According to PET-MAD-S 1.6 (machine-learned potential), ordered Mg0.2Hg0.2Zn0.6Se (No. 160) has an elastic constant C44 of 19.63 GPa, a Poisson's ratio (Hill average) of 0.316, a longitudinal speed of sound in a polycrystal of 3.914 km/s, a transverse speed of sound in a polycrystal of 2.028 km/s and an elastic Debye temperature of 231.9 K.
At the PET-OMat-S (machine-learned potential) level, LaAuNiZn (R3m) shows an elastic constant C44 of 23.04 GPa, a Poisson's ratio (Hill average) of 0.349, a longitudinal speed of sound in a polycrystal of 3.474 km/s, a transverse speed of sound in a polycrystal of 1.673 km/s and an elastic Debye temperature of 204.4 K.
At the MACE-MPA-0 (machine-learned potential) level, MgPd5As (No. 123) shows an elastic constant C44 of 57.72 GPa, a Poisson's ratio (Hill average) of 0.317, a longitudinal speed of sound in a polycrystal of 4.562 km/s, a transverse speed of sound in a polycrystal of 2.359 km/s and an elastic Debye temperature of 311.1 K.
At the PET-OMAD-S (machine-learned potential) level, La2Ge2Se (No. 166) shows an elastic constant C44 of 35.89 GPa, a Poisson's ratio (Hill average) of 0.399, a longitudinal speed of sound in a polycrystal of 3.530 km/s, a transverse speed of sound in a polycrystal of 1.450 km/s and an elastic Debye temperature of 166.6 K.
At the HSEsol level, ordered Sr0.5Ca0.5Al0.5Ga0.5 (No. 216) shows an elastic constant C44 of 40.64 GPa, a Poisson's ratio (Hill average) of 0.217, a longitudinal speed of sound in a polycrystal of 4.477 km/s, a transverse speed of sound in a polycrystal of 2.692 km/s and an elastic Debye temperature of 296.2 K.
According to PET-MAD-S 1.6 (machine-learned potential), HfTi2Pt4P4 (I-42m) has an elastic constant C44 of 48.05 GPa, a Poisson's ratio (Hill average) of 0.371, a longitudinal speed of sound in a polycrystal of 4.162 km/s, a transverse speed of sound in a polycrystal of 1.884 km/s and an elastic Debye temperature of 242.4 K.
According to BEEF-vdW, Na3AuO (No. 221) has an elastic constant C44 of 19.23 GPa, a Poisson's ratio (Hill average) of 0.236, a longitudinal speed of sound in a polycrystal of 3.529 km/s, a transverse speed of sound in a polycrystal of 2.073 km/s and an elastic Debye temperature of 252.3 K.
According to SevenNet-l3i5 (machine-learned potential), NaHgBiF6 (P3) has an elastic constant C44 of 22.25 GPa, a Poisson's ratio (Hill average) of 0.350, a longitudinal speed of sound in a polycrystal of 3.698 km/s, a transverse speed of sound in a polycrystal of 1.776 km/s and an elastic Debye temperature of 248.4 K.
According to PET-OMAD-S (machine-learned potential), Ga6AlP3Bi4 (R3m) has an elastic constant C44 of 20.28 GPa, a Poisson's ratio (Hill average) of 0.312, a longitudinal speed of sound in a polycrystal of 3.611 km/s, a transverse speed of sound in a polycrystal of 1.889 km/s and an elastic Debye temperature of 211.6 K.
At the PET-OMat-S+D3(BJ) (machine-learned potential) level, AlGeTe (No. 166) shows an elastic constant C44 of 10.21 GPa and a Poisson's ratio (Hill average) of 0.240.
According to PET-OMat-S (machine-learned potential), Mg3Sc4Ta (No. 123) has an elastic constant C44 of 47.28 GPa, a Poisson's ratio (Hill average) of 0.306, a longitudinal speed of sound in a polycrystal of 4.654 km/s, a transverse speed of sound in a polycrystal of 2.461 km/s and an elastic Debye temperature of 289.3 K.
At the MACE-MPA-0 (machine-learned potential) level, Ag2Cu2TiS4 (I-42m) shows an elastic constant C44 of 13.70 GPa, a Poisson's ratio (Hill average) of 0.342, a longitudinal speed of sound in a polycrystal of 4.114 km/s, a transverse speed of sound in a polycrystal of 2.018 km/s and an elastic Debye temperature of 247.1 K.
At the PBEsol level, HfSiO4 (No. 141) shows an elastic constant C44 of 112.2 GPa, a Poisson's ratio (Hill average) of 0.296, a longitudinal speed of sound in a polycrystal of 7.394 km/s, a transverse speed of sound in a polycrystal of 3.982 km/s and an elastic Debye temperature of 600.7 K.
According to PET-OMAD-S (machine-learned potential), chalcopyrite AgAlS2 (No. 122) has an elastic constant C44 of 19.70 GPa, a highest zone-centre vibration of the computed cell of 432.3 cm⁻¹, a Poisson's ratio (Hill average) of 0.382, a longitudinal speed of sound in a polycrystal of 4.897 km/s, a transverse speed of sound in a polycrystal of 2.142 km/s and an elastic Debye temperature of 262.2 K.
At the MACE-MPA-0 (machine-learned potential) level, Ta2W2Ru (No. 139) shows an elastic constant C44 of 117.0 GPa, a Poisson's ratio (Hill average) of 0.329, a longitudinal speed of sound in a polycrystal of 5.157 km/s, a transverse speed of sound in a polycrystal of 2.605 km/s and an elastic Debye temperature of 342.1 K.
According to PET-OMat-S (machine-learned potential), YZnNiGe2 (No. 119) has an elastic constant C44 of 48.15 GPa, a Poisson's ratio (Hill average) of 0.295, a longitudinal speed of sound in a polycrystal of 4.833 km/s, a transverse speed of sound in a polycrystal of 2.607 km/s and an elastic Debye temperature of 336.2 K.
At the SevenNet-l3i5 (machine-learned potential) level, Nb2V3Fe (No. 166) shows an elastic constant C44 of 19.71 GPa, a Poisson's ratio (Hill average) of 0.418, a longitudinal speed of sound in a polycrystal of 5.455 km/s, a transverse speed of sound in a polycrystal of 2.050 km/s and an elastic Debye temperature of 283.4 K.
According to PBEsol, LaTaSi (No. 129) has an elastic constant C44 of 14.99 GPa, a Drude plasma energy (mean over directions) of 2.881 eV, a Drude plasma energy (in the basal plane) of 3.158 eV, a Drude plasma energy (along c) of 2.228 eV, a resistivity times mean free path, ρλ (mean over directions) of 23.62 10⁻¹⁶ Ω m² and a resistivity times mean free path, ρλ (in the basal plane) of 20.20 10⁻¹⁶ Ω m².
According to PET-OMat-S (machine-learned potential), TaWNb2C4 (P3m1) has an elastic constant C44 of 94.10 GPa, a Poisson's ratio (Hill average) of 0.299, a longitudinal speed of sound in a polycrystal of 6.612 km/s, a transverse speed of sound in a polycrystal of 3.541 km/s and an elastic Debye temperature of 523.2 K.
At the MACE-MPA-0 (machine-learned potential) level, ordered In0.75Al0.25As0.25Sb0.75 (No. 160) shows an elastic constant C44 of 16.71 GPa, a Poisson's ratio (Hill average) of 0.311, a Vickers hardness (empirical estimate) of 2.904 GPa, a longitudinal speed of sound in a polycrystal of 3.704 km/s, a transverse speed of sound in a polycrystal of 1.938 km/s and an elastic Debye temperature of 201.4 K.
At the PBEsol level, RuCoGaGe (No. 216) shows an elastic constant C44 of 45.12 GPa, a Drude plasma energy (mean over directions) of 4.317 eV, a resistivity times mean free path, ρλ (mean over directions) of 16.69 10⁻¹⁶ Ω m², a Poisson's ratio (Hill average) of 0.382, a longitudinal speed of sound in a polycrystal of 5.341 km/s and a transverse speed of sound in a polycrystal of 2.335 km/s.
At the PET-OMat-S (machine-learned potential) level, TaPd6Al (P4/mmm) shows an elastic constant C44 of 96.21 GPa, a Poisson's ratio (Hill average) of 0.295, a longitudinal speed of sound in a polycrystal of 4.908 km/s, a transverse speed of sound in a polycrystal of 2.645 km/s and an elastic Debye temperature of 354.7 K.
According to SevenNet-l3i5 (machine-learned potential), NbPdAl (No. 107) has an elastic constant C44 of 67.95 GPa, a Poisson's ratio (Hill average) of 0.399, a longitudinal speed of sound in a polycrystal of 5.279 km/s, a transverse speed of sound in a polycrystal of 2.164 km/s and an elastic Debye temperature of 289.3 K.
At the PET-OMAD-S (machine-learned potential) level, Cd2MgS2Te (P3m1) shows an elastic constant C44 of 12.63 GPa, a Poisson's ratio (Hill average) of 0.363, a longitudinal speed of sound in a polycrystal of 3.909 km/s, a transverse speed of sound in a polycrystal of 1.811 km/s and an elastic Debye temperature of 202.4 K.